DFT results

pristine TiN(100), reaction Ru(chd)(CO)3 → Ru(chd)(CO)2* + CO* (Ru(chd)(CO)3 = tricarbonyl(1,3-cyclohexadiene)ruthenium) at a full inhibitor layer of aniline (bound by aniline → C6H6N* + ½ H2; 4.5 per nm²), cell footprint 1.78 nm² / r2SCAN+rVV10 (remark: not checked against measurements; from a constrained structure, not a true saddle) / transition-state energy (relative to the separated reactants): 4.05 eV / activation barrier (from the adsorbed state): 4.56 eV / shift of the transition-state energy by the inhibitor (inhibited less uninhibited surface, each at its best site): 4.98 eV